SrCN2 (space group Pnnm)
functional: r²SCAN
electronic part of the relative permittivity at the r²SCAN level: 3.04

BeGeN₂ (space group Pmc2₁), carriers: holes
functional: a model fitted to full electron-phonon transport (PBEsol, on bands fitted to HSE06's, with spin-orbit coupling)
optimal orientation-averaged p-type S²σ from a model fitted to full e-ph matrix elements: 19 μW/(cm K²)

SrY₂Te₈Se₂ (space group P4̄m2)
functional: r²SCAN
spin polarization of the current (negative for minority spin): 0.00 %
lowest plasma frequency ωp along any direction: 0.24 eV
max. eigenvalue of the ωp tensor: 8.61 eV
ρ0λ: 16.2 10⁻¹⁶ Ω m²
ρ × λ (best axis): 10.8 10⁻¹⁶ Ω m²
rms Fermi velocity: 15.59 10⁵ m/s

NaBiS₂ (space group R3̄m)
functional: r²SCAN
bulk modulus K: 45 GPa

LaCu₂AlTe₄ (space group I4̄2m)
functional: HSE06+D3
computed Eg: 0.3 eV

AgHg₃ (space group Pm3̄m)
functional: r²SCAN
rms Fermi velocity: 11.80 10⁵ m/s
a-axis plasma frequency: 7.55 eV
ħω_p,b: 7.55 eV
ωp (E ∥ c): 7.55 eV

SnTa₂MoTeSe₂S₃ (space group P1̄)
functional: r²SCAN
volume: 23 Å^3/atom

Mg₅Rh₆Tl (space group Immm)
functional: r²SCAN
lowest principal value of ρe-ph at 300 K from the r2SCAN functional: 6.33 μΩ-cm

Ti₃SiC₂ MAX phase, (101̄0) surface
functional: r²SCAN
WF: 4.0 eV
experiment: Ti3SiC2 (P63/mmc): work function 5.07 eV

cubic BaNbO₃
functional: r²SCAN
G-modulus: 100 GPa
modulus of elasticity: 253 GPa

KBa2SrTi2Ta2O12 (space group R-3m)
functional: r²SCAN
formation energy per atom: -3.3 eV/atom

SnAs (space group C2/m)
functional: HSE06
computed minimum direct band gap: 0.53 eV